{"formula": "orthorhombic ordered Ta0.5Nb0.5Al3", "sg": "Cmmm", "xc": "WC", "remark": "without LO-TO splitting", "top zone-centre optical mode [cm⁻¹]": 402}
{"formula": "monoclinic AlAsBiIn", "sg": "Pm", "xc": "DFT-PBE", "remark": "without LO-TO splitting", "top zone-centre optical mode [cm⁻¹]": 303}
{"formula": "tetragonal O4Pb2Si", "sg": "I4/mmm", "xc": "SevenNet-l3i5 (machine-learned potential)", "remark": "without LO-TO splitting", "top zone-centre optical mode [cm⁻¹]": 642}
{"formula": "orthorhombic Al3Nb", "sg": "Cmmm", "xc": "DFT-r2SCAN", "remark": "without LO-TO splitting", "top zone-centre optical mode [cm⁻¹]": 363}
{"formula": "ZrSi4C5", "sg": "I-4", "xc": "DFT-PBEsol", "remark": "without LO-TO splitting", "top zone-centre optical mode [cm⁻¹]": 798}
{"formula": "CsRe2P2", "sg": "I4/mmm", "case": "on the lattice of CsMn2P2", "xc": "DFT-PBEsol", "remark": "without LO-TO splitting", "top zone-centre optical mode [cm⁻¹]": 421}
{"formula": "tetragonal AgIn2Sn2", "sg": "I4mm", "xc": "DFT-PBEsol", "remark": "without LO-TO splitting", "top zone-centre optical mode [cm⁻¹]": 112}
{"formula": "HfN", "sg": "P63/mmc", "case": "-0.8% uniaxial strain along [0001]", "xc": "PET-MAD-S 1.6 (machine-learned potential)", "remark": "without LO-TO splitting", "top zone-centre optical mode [cm⁻¹]": 644}